## M-type hexaferrite PbFe₁₂O₁₉
LDA results
formation energy per atom: -1.51 eV atom⁻¹

## ferroelectric LiNbO3 (R3c)
RPBE results
formation energy per atom: -2.42 eV atom⁻¹
lab value: formation enthalpy = -1365.2 kJ/mol (hexagonal, 298 K)

## cotunnite-type tin dichloride
r²SCAN0 results
formation energy per atom: -1.11 eV atom⁻¹
lab value: formation enthalpy = -325 kJ/mol (298 K)

## orthorhombic silicon(IV) sulfide
vdW-DF2 results
formation energy per atom: -0.65 eV atom⁻¹
lab value: formation enthalpy = -250.6 kJ/mol (298 K)